According to ωB97M-V//ωB97X-D3(BJ), the gas-phase dissociative ionization e⁻ + ZrH(NHMe)3 → ZrH(NHMe)2 + NHMe⁺ (rearranged) + 2 e⁻ (remark: not checked against measurements) has a thermochemical threshold energy at 0 K of 10.06 eV.

At the ωB97M-V/SMD//B3LYP-D4 level, the aqueous cleavage of the Si-O bond of Si(CH3)3-OSi(OH)3 (a cluster model of a silylated oxide or low-k film) by water (helped by HF) (explicit solvation by 3 extra waters, 1 molar etchant, direct channel, not via an adduct) (remark: this method missed its lab check) shows a Gibbs energy of the reactant complex relative to the separated reactants (25 °C) of 24.5 kJ/mol, a Gibbs energy of the transition state relative to the separated reactants (Si-O forms, Si-O breaks and H transfer, 25 °C) of 103.8 kJ/mol and a Gibbs energy of the product complex relative to the separated reactants (25 °C) of 39.3 kJ/mol.

At the HSE06 on r²SCAN geometries level, an O atom (bonded to 1 In and 2 Ga; 3.24 Å from the defect) at interstitial H (charge +1; as a hydroxyl; nearest metals Zn at 2.4 Å, In at 2.6 Å, Ga at 2.6 Å, In at 2.8 Å and In at 2.9 Å) in amorphous InGaZnO4 (cooled at 270 K/ps) (remark: such values missed their lab check; a learned potential made the glass) shows a quadrupole coupling C_Q of ¹⁷O of 3.86 MHz.

According to HSE06 on r²SCAN geometries, an In atom (bonded to 5 O at 2.02 to 2.30 Å) in amorphous In-Ga mixed oxide with a molar In-to-Ga ratio of 3:1 (non-defective cell, melt-quench realization 4) (remark: such values missed their lab check, which had only other elements; a learned potential made the glass) has a quadrupole coupling C_Q of ¹¹⁵In of -274 MHz.

At the r²SCAN-D4//PBE0-D3(BJ) level, the gas-phase reaction AsH2(OtBu) → AsH + tBuOH (remark: not checked against measurements; the products need a change of spin) shows an activation enthalpy at 298 K (one step) of 190.9 kJ/mol.

At the r2SCAN level, C_Si at the extrinsic Frank partial in cubic silicon [No. 227] (Burgers vector 1/3⟨111⟩, line along ⟨110⟩, fault plane (111), core structure: 5/7 ring, with every atom fourfold, one defect per 15.4 Å of line) (remark: this method missed its lab check) shows a binding energy to the dislocation (positive if they attract, charge 0) of 1.65 eV.

At the r²SCAN+rVV10 level, the reaction [C8H10N]* + HfCp(NMe2)3 → NMe2* + [C8H10N]Hf(C5H5)(NMe2)2* (HfCp(NMe2)3 = (cyclopentadienyl)tris(dimethylamido)hafnium) at a full inhibitor layer of N,N-dimethylaniline (bound by PhNMe2 → C8H10N* + ½ H2; 1.9 per nm²) on Ru (0001), bare (lateral cell area: 1.57 nm²) (remark: not checked against measurements; from a constrained structure, not a true saddle) shows a transition-state energy (relative to the separated reactants) of 4.20 eV and an activation barrier (from the adsorbed state) of 5.07 eV.

According to RPBE//rev-vdW-DF2, CHC* on Rh(211) (simulation cell of 1.07 nm² in the surface plane) has a mean formation energy per adsorbate (7.5 per nm², against CH4(g) and H2(g)) of 3.13 eV.